Simulation summary

- initially bare α-MoO3(010), after replacing 5.4 O per nm² by 2 Cl each, 1.29 nm² cell: r2SCAN+rVV10 (remark: a rebuilt layer, which a real surface needn't reach; the slab may be too thin) mean Bader charge (added Cl bonded to 1 Mo) -0.44 e, mean Cl-Mo bond length (added Cl bonded to 1 Mo) 2.293 Å
- F-for-OH exchanged GaN(101̄0) at 6.1 per nm², with one OH on each top Ga and one H on each top N before the exchange, simulation cell with a 0.99 nm² cross-section parallel to the surface: r2SCAN+rVV10 mean Bader charge (added F bonded to 1 Ga) -0.75 e, mean F-Ga bond length (added F bonded to 1 Ga) 1.767 Å
- initially bare tetragonal SrTiO3(001), TiO2-ended, after replacing 5.0 O per nm² by S, simulation cell with a 1.21 nm² cross-section parallel to the surface: r2SCAN+rVV10 (remark: a rebuilt layer, which a real surface needn't reach) mean Bader charge (added S bonded to 1 Sr and 2 Ti) -1.11 e, mean S-Sr bond length (added S bonded to 1 Sr and 2 Ti) 2.958 Å, mean S-Ti bond length (added S bonded to 1 Sr and 2 Ti) 2.410 Å
- initially clean Au(100) after adsorption of 11.9 Cl atoms per nm², simulation cell with a 1.34 nm² cross-section parallel to the surface: r2SCAN+rVV10 (remark: a rebuilt layer, which a real surface needn't reach) mean Bader charge (added Cl bonded to 1 Au) -0.36 e, mean Cl-Au bond length (added Cl bonded to 1 Au) 2.289 Å